{"formula": "monoclinic ZrO2", "sg": "P21/c", "case": "(010) surface, 10.5 Å film", "observed": "ZrO2 (monoclinic, P21/c): mean surface energy 1.9 J/m² (surface enthalpy, derived from experimental data)", "xc": "rigid-ion Morse (force field)", "surface energy σ [J/m^2]": 3.88}
{"formula": "rhombohedral RuCuAl4", "sg": "R-3m", "case": "(11-20)-oriented surface, film thickness 6.1 Å", "xc": "GGA-PBE", "remark": "doubtful: it includes the strain energy of another functional's geometry", "surface energy σ [J/m^2]": 1.47}
{"formula": "L10 AuAg", "sg": "P4/mmm", "case": "(110)-oriented surface, film thickness 10.3 Å", "xc": "GGA-PBEsol", "remark": "doubtful: it includes the strain energy of another functional's geometry", "surface energy σ [J/m^2]": 1.39}
{"formula": "TiFeSb4", "sg": "I422", "case": "(100) surface, 13.3 Å film", "xc": "GGA-PBE", "surface energy σ [J/m^2]": 0.56}
{"formula": "Fe3Al", "sg": "Fm-3m", "case": "(110) surface, 6.1 Å film", "xc": "PET-OMat-S (machine-learned potential)", "surface energy σ [J/m^2]": 2.14}
{"formula": "cubic K2PdCl6", "sg": "Fm-3m", "case": "(111)-oriented surface, film thickness 5.7 Å", "xc": "PET-OMat-S+D3(BJ) (machine-learned potential)", "surface energy σ [J/m^2]": 0.17}
{"formula": "tetragonal Fe4Ni", "sg": "I4/m", "case": "(110)-oriented surface, film thickness 13.5 Å", "xc": "EAM (force field)", "surface energy σ [J/m^2]": 1.76}
{"formula": "trigonal CuAl3", "sg": "P-3m1", "case": "(10-10)-oriented surface, film thickness 7.2 Å", "xc": "EAM (force field)", "surface energy σ [J/m^2]": 0.94}